transition-state theory on rev-vdW-DF2//r2SCAN+rVV10 run on amorphous SiO2 with 4.1 OH/nm², reaction Al(iBu)3 → AlC8H18* + C4H9* (Al(iBu)3 = triisobutylaluminium), 1.45 nm² cell, gas at 10 Pa (remark: this method missed its lab check on sticking probabilities; one patch of a glass that a learned potential made; the slab has a lower form; with estimated vibrations) finished: log10 of the rate constant of the reaction from the adsorbed state in s⁻¹ (250 °C) = 0.7